{"formula": "HfZr2NbN4", "sg": "R-3m", "case": "(11-20) slab, thickness t = 4.8 Å", "xc": "r²SCAN", "mean density of states in a window of roughly ±0.2 eV centred on E_F [states/eV per atom]": 0.632}
{"formula": "Pt2NiSi4", "sg": "R-3m", "case": "(11-20) slab, thickness t = 5.7 Å", "xc": "HSE", "mean density of states in a window of roughly ±0.2 eV centred on E_F [states/eV per atom]": 0.296}
{"formula": "Pt2PdSi4", "sg": "R-3m", "case": "(11-20) surface, 9.6 Å film", "xc": "GGA-PBEsol", "mean density of states in a window of roughly ±0.2 eV centred on E_F [states/eV per atom]": 0.299}
{"formula": "HfPd5Cu2", "sg": "I4/mmm", "case": "(100) slab, thickness t = 8.0 Å", "xc": "GGA-PBEsol", "mean density of states in a window of roughly ±0.2 eV centred on E_F [states/eV per atom]": 0.235}
{"formula": "Hf2TiMoN2", "sg": "Amm2", "case": "(010) slab, thickness t = 14.9 Å", "xc": "HISS", "mean density of states in a window of roughly ±0.2 eV centred on E_F [states/eV per atom]": 0.361}
{"formula": "Zr3C", "case": "(11-20) slab, thickness ≈ 8 Å, Hf substituted for the outermost Zr", "xc": "GGA-PBEsol", "mean density of states in a window of roughly ±0.2 eV centred on E_F [states/eV per atom]": 1.089}
{"formula": "Sc3Ru2NiSn3", "case": "(10-10) slab, slab thickness of about 13 Å, indexed in the ordered cell, Sc atoms nearest the surface replaced with Hf", "xc": "r²SCAN", "mean density of states in a window of roughly ±0.2 eV centred on E_F [states/eV per atom]": 0.577}
{"formula": "Hf2MnIr", "sg": "P4/mmm", "case": "(110) slab, thickness t = 9.0 Å", "xc": "HSE", "remark": "doubtful", "mean density of states in a window of roughly ±0.2 eV centred on E_F [states/eV per atom]": 0.250}